C dangling bond back-bonded to three Si atoms near the interface of SiO2 on the polar (0001) and (000-1) faces of 4H-SiC, 0.8 Å into the 4H-SiC from interface 2, the C face, (000-1), of 4H-SiC against SiO2, total charge -1, reaction: C-H + H in a bond of the channel → bare C + H2 by HISS + transition-state theory with a kT/h prefactor (remark: one path at one site in one model; the same calculation in HSE06 missed its lab check) → log10 of the zero-point-corrected forward rate per second (at 125 °C) 0.2, log10 of the zero-point-corrected forward rate per second (at 400 °C) 5.6, log10 of the zero-point-corrected reverse rate per second (at 125 °C) 0.6, log10 of the zero-point-corrected reverse rate per second (at 400 °C) 5.8
V_O near the a-HfO2/a-InGaZnO4 interface, 0.7 Å into the amorphous HfO2 from interface 2, total charge +2, reaction: H in the O vacancy + H on a nearby anion → the vacancy + H2 by HSE06 + transition-state theory with a kT/h prefactor (remark: one path at one site in one model; the reactants have a lower arrangement; not checked against measurements) → log10 of the zero-point-corrected forward rate per second (at 125 °C) 8.3, log10 of the zero-point-corrected forward rate per second (at 400 °C) 10.4
trivalent Si center back-bonded to two Si atoms and one O atom near the interface of Si(001)/SiO2/HfO2, 0.6 Å into the Si from interface 1, the upper (001) face of Si against SiO2, total charge 0, reaction: Si-H + NH3 → Si-NH2 + H2 by r2SCAN + transition-state theory with a kT/h prefactor (remark: one path at one site in one model; an end point may not be fully relaxed; not checked against measurements) → log10 of the zero-point-corrected forward rate per second (at 125 °C) -3.7, log10 of the zero-point-corrected forward rate per second (at 400 °C) 3.3, log10 of the zero-point-corrected reverse rate per second (at 125 °C) -6.2, log10 of the zero-point-corrected reverse rate per second (at 400 °C) 1.8
an O vacancy near the interface of amorphous Al2O3 on amorphous InGa3Zn2O8, 2.3 Å into the amorphous InGa3Zn2O8 from interface 2, total charge +2, reaction: H in the O vacancy + H on a nearby anion → the vacancy + H2 by HISS + transition-state theory with a kT/h prefactor (remark: one path at one site in one model; the H2 is bound to the site; may include a change elsewhere in the stack; more than one step, with one saddle converged; the reactants have a lower arrangement; not checked against measurements) → log10 of the zero-point-corrected forward rate per second (at 125 °C) -5.4, log10 of the zero-point-corrected forward rate per second (at 400 °C) 2.3
a regular In-O bond near the interface of amorphous SiO2 on amorphous InGaZnO4 (model 2), 0.2 Å into the amorphous SiO2 from interface 2, total charge 0, reaction: In-O + H2O → In-OH + H-O by RPBE + transition-state theory with a kT/h prefactor (remark: one path at one site in one model; the bonds that change differ from those named; the reactants have a lower arrangement; not checked against measurements) → log10 of the zero-point-corrected forward rate per second (at 125 °C) 3.2, log10 of the zero-point-corrected forward rate per second (at 400 °C) 7.4
V_O near the a-ZrO2/a-SiO2 interface, 5.4 Å into the amorphous SiO2 from interface 1, total charge 0, reaction: Si-Si + H2 → Si-H + H-Si by RPBE + transition-state theory with a kT/h prefactor (remark: one path at one site in one model; may include a change elsewhere in the stack; not checked against measurements) → log10 of the zero-point-corrected forward rate per second (at 125 °C) -14.9, log10 of the zero-point-corrected forward rate per second (at 400 °C) -3.3, log10 of the zero-point-corrected reverse rate per second (at 125 °C) -9.5, log10 of the zero-point-corrected reverse rate per second (at 400 °C) -0.1
oxygen vacancy (V_O) in the vicinity of the Al2O3/Al0.25Ga0.75N(0001) interface, 0.8 Å into the amorphous Al2O3 from interface 1, the Ga face, (0001), of Al0.25Ga0.75N against Al2O3, total charge +2, reaction: H in the O vacancy + H on a nearby anion → the vacancy + H2 by HISS + transition-state theory with a kT/h prefactor (remark: one path at one site in one model; not checked against measurements) → log10 of the zero-point-corrected forward rate per second (at 125 °C) -1.5, log10 of the zero-point-corrected forward rate per second (at 400 °C) 4.6
singly coordinated O with a dangling bond, bonded to one Si, near the SiO2/Si(001) interface, interface model 2, 3.4 Å into the amorphous SiO2 from interface 2, total charge 0, reaction: O-H + H′2 → O-H′ + HH′ by HSE06 + transition-state theory with a kT/h prefactor (remark: one path at one site in one model; this method missed its lab check) → log10 of the zero-point-corrected forward rate per second (at 125 °C) -19.0, log10 of the zero-point-corrected forward rate per second (at 400 °C) -5.7, log10 of the zero-point-corrected reverse rate per second (at 125 °C) -19.4, log10 of the zero-point-corrected reverse rate per second (at 400 °C) -6.0
Si dangling bond with one Ge, one O and one Si neighbour near the interface of HfO2/SiO2 on (001)-oriented Si0.75Ge0.25 strained to Si, 0.6 Å into the Si0.75Ge0.25 from interface 1, the upper (001) face of Si0.75Ge0.25 against SiO2, total charge 0, reaction: Si-H + H′2 → Si-H′ + HH′ by r2SCAN+rVV10 + transition-state theory with a kT/h prefactor (remark: one path at one site in one model; more than one step, with one saddle converged; the same calculation in HSE06 missed its lab check) → log10 of the zero-point-corrected forward rate per second (at 125 °C) -9.3, log10 of the zero-point-corrected forward rate per second (at 400 °C) 0.0, log10 of the zero-point-corrected reverse rate per second (at 125 °C) -14.1, log10 of the zero-point-corrected reverse rate per second (at 400 °C) -2.9
Ga dangling bond with two As and one O back-bond near the Al2O3/cation-terminated In0.5Ga0.5As(001) interface, 0.5 Å into the In0.5Ga0.5As from interface 1, the upper cation-terminated (001) face of In0.5Ga0.5As against Al2O3, total charge 0, reaction: Ga-H → bare Ga + H in a nearby bond by r2SCAN + transition-state theory with a kT/h prefactor (remark: one path at one site in one model; the bonds that change differ from those named; not checked against measurements) → log10 of the zero-point-corrected forward rate per second (at 125 °C) -7.5, log10 of the zero-point-corrected forward rate per second (at 400 °C) 1.1
a Ge dangling bond (backed by three Ge) near the interface of GeO2 on Ge(001), 1.5 Å into the Ge from interface 2, total charge +1, reaction: Ge-H → bare Ge + H in a nearby bond by r2SCAN + transition-state theory with a kT/h prefactor (remark: one path at one site in one model; a carrier stays in the bands, so the reacting atoms have another charge; not checked against measurements) → log10 of the zero-point-corrected forward rate per second (at 125 °C) -11.2, log10 of the zero-point-corrected forward rate per second (at 400 °C) -1.1, log10 of the zero-point-corrected reverse rate per second (at 125 °C) 5.6, log10 of the zero-point-corrected reverse rate per second (at 400 °C) 8.8
an O vacancy near the interface of amorphous Al2O3 on bixbyite In2O3(001), 0.0 Å into the amorphous Al2O3 from interface 2, total charge 0, reaction: the O vacancy + H2 → 2 H on its cations by HSE06 + transition-state theory with a kT/h prefactor (remark: one path at one site in one model; not checked against measurements) → log10 of the zero-point-corrected forward rate per second (at 125 °C) 9.9, log10 of the zero-point-corrected forward rate per second (at 400 °C) 11.4, log10 of the zero-point-corrected reverse rate per second (at 125 °C) 4.6, log10 of the zero-point-corrected reverse rate per second (at 400 °C) 8.3